First-principles data

H-covered GaN(0001) surface, neutral P atom on N's site, H on three top atoms in four, 1.05 nm² cell by r2SCAN+rVV10 -> Bader charge of the P atom (in the second atomic layer) -0.99 e, Bader charge of the P atom (in the sixth atomic layer) -1.11 e
MgO, B-for-Mg substitution neighboring a B-for-Mg substitution, charge -1, spin 1/2, about C2v symmetry, nucleus: O with 1 B at 1.50 Å and 5 Mg at 2.10 to 2.24 Å, 1.5 Å from the atom with the most spin, mean of 2 alike by r2SCAN on HSE06 geometries -> quadrupole coupling eQVzz/h of ¹⁷O -3.79 MHz, net spin on the atom (in its Voronoi cell) 0.032 electrons
Ru45Si30O25 (amorphous), melt-quenched by GGA-PBEsol (remark: its elements have begun to separate, so it may depend on the cell's size; a learned potential made the glass) -> density of states at the Fermi level 0.56 states/(eV atom)
InGaZnO4 (R3m) with Sb on 4% of the Zn sites (4.9×10²⁰ cm⁻³), crystal with Ga and Zn in separate layers, periodic array of neutral dopants, at the undoped r2SCAN lattice, site symmetry m by r2SCAN meta-GGA (remark: not checked against measurements) -> mean nearest-neighbor distance of Sb 2.130 Å, shortest nearest-neighbor distance of Sb 2.062 Å, longest nearest-neighbor distance of Sb 2.166 Å, displacement of Sb from the lattice site 0.25 Å, mean nearest-neighbor distance of the replaced atom in the undoped host 1.987 Å, mean linear lattice strain if the cell were freed 0.232 %
inward migration of O at the Si-terminated t-WSi2(112) surface, 1.2 O atoms/nm², from its most stable site up to 2.15 Å deep to that 2.15 to 4.3 Å deep by BEEF-vdW on rescaled rev-vdW-DF2 geometries (remark: not checked against measurements; a host atom moved far off its site; not the effective barrier, as the route passes a lower minimum that would trap the atom) -> energy of the saddle point relative to the starting site (without zero-point energy) 1.30 eV
ordered Ga0.25Al0.75P (No. 215), Ca-for-Ga substitution, an ordered alloy by DD-RSH-CAM (remark: not converged with the cell's size; a lower state may be missing; this method missed its lab check) -> transition level above valence band (0/-1) 0.51 eV, transition level below conduction band (0/-1) 1.96 eV
amorphous In-Ga oxide (In:Ga = 1:5), O atom (neighbours Ga at 1.84 Å (which has 5 O), Ga at 1.92 Å (5 O), In at 2.07 Å (5 O)), defect-free, quenched sample 1, 1 eV broadening, energy scale calibrated to ZnO's measured peak by r2SCAN with half a core hole (remark: not checked against measurements; a learned potential made the glass) -> peak cross-section of the O K-edge absorption (1st of 3 peaks) 1.10 Mb, peak cross-section of the O K-edge absorption (2nd of 3 peaks) 0.93 Mb, peak cross-section of the O K-edge absorption (3rd of 3 peaks) 0.82 Mb
an intermediate of the gas-phase protolysis Ru(C2H5)Cp(CO)2 + H2O2 → Ru(OOH)Cp(CO)2 + C2H6, singlet, in which the incoming O or N is bound to a CO's carbon by PBE0-D3(BJ)//ωB97X-D3(BJ) (remark: not checked against measurements) -> enthalpy at 298 K relative to the separated reactants 14.5 kJ/mol
Ti diffusion in fcc Rh (bulk) by r2SCAN meta-GGA (remark: this method missed its lab check) -> activation energy including any defect formation 3.72 eV
amorphous SiO2 with 4.1 OH per nm², reaction O-Si(OMe)3* + H2O → O-Si(OH)(OMe)2* + MeOH (co-reactant's ligand exchange; following O-H* + Si(OMe)4 → O-Si(OMe)3* + MeOH; the grafted Si is bonded to one O of the surface), 1.45 nm² cell by transition-state theory on r2SCAN+rVV10 (remark: this method missed its lab check on barriers; a higher saddle may lie on the way; one patch of a glass that a learned potential made) -> log10 of the rate constant of crossing the barrier in s⁻¹ (from the adsorbed state, 300 °C) 3.0, log10 of the rate constant of crossing the barrier in s⁻¹ (from the adsorbed state, 400 °C) 4.2
non-crystalline GeSe2, reaction Ge-Se + HCl → Ge-Cl + H-Se of one molecule with one Ge-Se bond, at one 2.38 Å bond picked as typical, with the attacked Ge bonded to 4 Se, and the leaving Se to 2 Ge at an angle of 80° to the bond by r2SCAN+rVV10 (remark: a learned potential made the glass; the highest of 2 saddles) -> zero-point correction to the transition-state energy (relative to the free gas and the empty glass) 0.00 eV
an O vacancy near the interface of SiO2 on the polar faces of Al0.25Ga0.75N, 1.0 Å into the amorphous SiO2 from interface 1, the metal face, (0001), of Al0.25Ga0.75N against SiO2, at a site bonded to 1 Al + 1 Si by HSE06 hybrid DFT (remark: one site in one model; this method missed its lab check) -> isotropic Si-29 hyperfine coupling of the atom with the most spin (charge state +1) -497.4 MHz
amorphous indium gallium zinc oxide with an atomic ratio of In:Ga:Zn = 2:1:3, In atom (bonded to 5 O at 2.06 to 2.28 Å), defect-free, quenched sample 4 by r2SCAN meta-GGA (remark: such values missed their lab check, which had only other elements; a learned potential made the glass) -> quadrupole coupling C_Q of ¹¹⁵In -136 MHz, field-gradient asymmetry η 0.66
diamond-cubic Ge (Fd-3m), C on Ge's site next to N on Ge's site, at the measured lattice, charge 0, spin 1/2, about C3v symmetry, nucleus: N with 3 Ge at 1.94 to 1.95 Å, part of the defect, 3.61 Å from the atom with the most spin by r2SCAN on HSE06 geometries -> quadrupole coupling eQVzz/h of ¹⁴N -4.55 MHz, net spin on the atom (in its Voronoi cell) 0.011 electrons
Ga-Zn-O in the amorphous phase (Ga:Zn at. ratio 1:2), O atom (bonded to 1 Ga and 2 Zn; 2.87 Å from the defect) at an O vacancy holding two H (charge 0; as two H on metals; the missing O was bonded to 1 Ga and 3 Zn; nearest metals Ga at 1.7 Å, Zn at 2.2 Å, Zn at 2.4 Å, Zn at 2.5 Å and Zn at 3.3 Å) by LAK on r2SCAN geometries (remark: such values missed their lab check; a learned potential made the glass; includes a lasting rearrangement of the glass) -> quadrupole coupling C_Q of ¹⁷O 4.47 MHz
ordered Ga0.75Al0.25P (No. 215), Ru interstitial, an ordered alloy by HSE06 hybrid DFT (remark: a lower state may be missing; this method missed its lab check on levels) -> emission width at 300 K (electron capture at charge +1) 0.25 eV
single Si adatom on 4H-SiC(0001), with one H on each top Si atom by HSE06+D3(BJ)//r2SCAN+rVV10 (remark: not checked against measurements; the adatom is metastable, as it's lower once it enters or rearranges the surface; it has partly or wholly broken a bond of the surface) -> adsorption energy from the free atom (negative if bound) -2.098 eV
HCO on Ru(10-15) with 5.9 preadsorbed C2H5 per nm², 1.35 nm² cell by optB88-vdW//rev-vdW-DF2 (remark: the same calculation in rev-vdW-DF2 missed its lab check on clean surfaces; the layer rearranges into a higher form than its reference, and a lower one may exist; the layer has a lower arrangement that the search missed; the search may have missed a lower arrangement of the layer) -> formation energy (against CH4(g), H2O(g) and H2(g)) 1.14 eV, change in adsorption energy from the clean surface (positive if weaker) 0.43 eV
gas-phase oxidative addition Ru(cod)(CO)2 + CH3CH2I → Ru(C2H5)(cod)I(CO)2, cod: 1,5-cyclooctadiene by transition-state theory with Eckart tunneling on ωB97M-V//ωB97X-D3(BJ) (remark: this method missed its lab check on rates; may be far slower at low pressure; backside and radical paths weren't searched) -> log10 of the rate constant in cm³ molecule⁻¹ s⁻¹ (100 °C, high-pressure limit) -25.2, log10 of the rate constant in cm³ molecule⁻¹ s⁻¹ (200 °C, high-pressure limit) -23.3, log10 of the rate constant in cm³ molecule⁻¹ s⁻¹ (300 °C, high-pressure limit) -22.0, log10 of the rate constant in cm³ molecule⁻¹ s⁻¹ (400 °C, high-pressure limit) -21.1
gaseous Mo(CH3CH(CH3)O)I3 by ωB97X-D3(BJ) -> dipole moment 3.96 D
surface reaction NbCl5_ad → NbCl4_ad + Cl_ad on Si-terminated NbSi2(10-12) in the presence of 9.8 coadsorbed H per nm², 1.53 nm² cell by rev-vdW-DF2 (remark: this method missed its lab check on clean surfaces' barriers; the surface itself rearranges; the layer rearranges into a higher form than its reference, and a lower one may exist) -> activation barrier from the adsorbed reactant 0.25 eV, energy of the transition state relative to the gas-phase reactant -1.27 eV, energy of the transition state less that on the clean surface, both relative to the gas 0.95 eV
zero-bias MIM junction of FE Hf0.5Zr0.5O2(001) (Pca2_1) with W(110) on both sides, 8 cation planes thick, ordered alloy, bcc W strained to fit the film, abrupt single-domain model, polarization counted from cubic fluorite, with 1/2 O removed and 1/2 F added for each outermost cation at its top interface, at the top electrode by LDA on r2SCAN+rVV10 geometries (remark: the same calculation in r2SCAN+rVV10 missed its lab check; includes any change in the interface's bonding) -> change in the electron barrier on polarization switching (pointing away from the electrode minus toward it) -0.53 eV
SiH3N(CH3)2* → N(CH3)2* + SiH3* on Co/Si-terminated CoSi(100) with 13.7 Si/nm² preadsorbed, 1.17 nm² cell by optB88-vdW//rev-vdW-DF2 (remark: the same calculation in rev-vdW-DF2 missed its lab check on clean surfaces' barriers) -> activation barrier from the adsorbed reactant 0.47 eV, energy of the transition state relative to the gas-phase reactant -0.53 eV
fourth transition structure for aqueous-phase cleavage of Ge-O in Ge(OH)-OGeOH by HCl, as a cluster model of GeO, 3 further explicit waters, etchant at 1 mol/L, its parts already together, associative path; at this point: Ge-Cl forms and Ge-O breaks by ωB97M-V/SMD//B3LYP-D4 -> Ge-O Wiberg bond order (bond to the leaving group) 0.35, intrinsic atomic orbital charge on the central Ge 0.82 e, intrinsic atomic orbital charge on the leaving O -0.78 e, Ge-Cl Wiberg bond order (forming bond) 0.39